formula & system & functional & remark & initial-state O 1s binding-energy shift (relative to its element's mean in the defect-free film) [eV] & initial-state O 1s binding-energy shift (relative to the same atom without the defect) [eV] \\
\hline
a-InGaZnO4 & O atom (bonded to 1 In, 1 Ga and 1 Zn; 2.52 Å from the defect) at interstitial H (charge +1; as a hydroxyl; nearest metals Ga at 2.3 Å, Zn at 2.5 Å, Zn at 2.5 Å, In at 2.6 Å and Zn at 2.7 Å) & DFT (r2SCAN) & not checked against measurements; a learned potential made the glass; without the cell's charged background, about 0.2 eV higher per unit of positive charge; with the core hole its sign may differ & 0.22 & 0.25 \\